First-principles data

As2Se3 (C2/m), interstitial Ti
functional: HSE06
remark: the guest may have taken a host atom's site; this charge state isn't settled
nearest-neighbor Ti-Se distance (charge state +4): 2.47 Å
nearest-neighbor Ti-Se distance (charge state +3): 2.58 Å
nearest-neighbor Ti-As distance (charge state +2): 2.51 Å